Calculated properties

Crystal; Symmetry; Theory; E_form [eV per atom]
Cs2ZnF5; P4/mmm; hybrid DFT (HSE06); -2.27
ordered W₀.₂₅Mo₀.₇₅; Cmmm; DFT-PBEsol; 0.00
Mg₆Ir₂Rh; P3̄m1; hybrid DFT (HSE06); -0.42
BaCaLaNbO₆; Cm; SevenNet-l3i5+D3(BJ) (machine-learned potential); -3.04